IrLaSi (P4/nmm); r²SCAN; formation enthalpy -1.02 eV atom⁻¹
AgPmSrTe3 (P2_1/m); r²SCAN+rVV10; minimum Ag–Te interatomic distance 2.85 Å; minimum Pm–Te interatomic distance 3.10 Å; minimum Sr–Te interatomic distance 3.34 Å
Ru2Ta2Zr (Cmcm); r²SCAN; occupation n_4d per Zr atom 3.0; band center ε_4d − E_F of occupied Zr states -3.05 eV; occupation n_5d per Ta atom 3.9; band center ε_5d − E_F of occupied Ta states -2.95 eV; occupation n_4d per Ru atom 7.3; band center ε_4d − E_F of occupied Ru states -3.40 eV
SrPdGe2 (Cmcm); r²SCAN; optical absorption per unit volume of a small spherical particle in water between 400 and 700 nm 23 μm²/μm³; optical absorption per unit volume of a small spherical particle in water between 700 and 1350 nm 8.6 μm²/μm³
montroydite (mercury(II) oxide); r²SCAN+rVV10; electron effective mass 1.20 m_e
SrRhGe2 (Cmcm); r²SCAN; minimum Rh–Ge interatomic distance 2.44 Å; minimum Sr–Ge interatomic distance 3.27 Å
Nd7O5(SeO3)4Cl3 (P-1); r²SCAN; n-type DOS effective mass 5.0 m_e; effective conduction band density of states (300 K) 2.8e+20 per cm³; energy separation between the two lowest conduction bands 0.05 eV; m_h* 12 m_e; hole DOS mass m_dh 7.4 m_e; hole effective density of states (Nv) at 300 K 5e+20 per cm³
CeLiNaSe3 (P2_1/m); r²SCAN+rVV10; n-type DOS effective mass 29 m_e; effective conduction band density of states (300 K) 4e+21 per cm³; energy separation between the two lowest conduction bands 0.00 eV; m_h* 2.0 m_e; hole DOS mass m_dh 5.8 m_e; hole effective density of states (Nv) at 300 K 3.5e+20 per cm³
C22H44N2O4 (P-1); r²SCAN+rVV10; occupation n_2p per C atom 2.9; occupied C 2p band center relative to the valence band maximum -4.22 eV; occupation n_1s per H atom 0.7; occupied H 1s band center relative to the valence band maximum -4.50 eV; occupation n_2p per O atom 4.5; occupied O 2p band center relative to the valence band maximum -3.31 eV
Bi2O2ICl (P4mm); r²SCAN+rVV10; theoretical spin-orbit-corrected direct band-gap energy 1.70 eV
NaP4N7 (C2/c); r²SCAN; pressure derivative of the band gap -16.8 meV/GPa; theoretical V(dE_g/dV) 1.91 eV; theoretical derivative of the smallest direct gap with respect to ln V 2.30 eV; modulus of hydrostatic compression 114 GPa
CaNiIr2Ga4 (R-3m); r²SCAN; plasma energy ħω_p 4.65 eV; v_F,rms 5.16 ×10⁵ m/s; figure of merit ρ_0λ 14.7 ×10⁻¹⁶ Ω m²; min. plasma freq. 2.14 eV; ω_p,max 5.49 eV; resistivity × MFP along the best axis 11.4 ×10⁻¹⁶ Ω m²
Zn4NiMg (Pmma); r²SCAN; CIELAB lightness 84; a* value -2; color parameter b* -4; C* value in CIELAB color space 4
PtNi6Ca3C2 (R-3m); r²SCAN; minimum Ni–C interatomic distance 1.92 Å; minimum Ni–Pt interatomic distance 2.69 Å; minimum Ca–Ni interatomic distance 2.86 Å; minimum Ca–Pt interatomic distance 3.00 Å
CaIrB2O6 (R-3); HSE06; theoretical band gap E_g 1.79 eV
Bi5Ba8F (I-4); r²SCAN shifted to the HSE06 gap + spin-orbit coupling; n(0) 3.28; electronic part of the relative permittivity (ε_el) 10.8; refractive index at a wavelength of 589 nm 3.22; birefringence in the long-wavelength limit 0.229; double refraction for 589 nm light 0.230; optical absorption edge at 1 μm⁻¹ (direct transitions only) 0.74 eV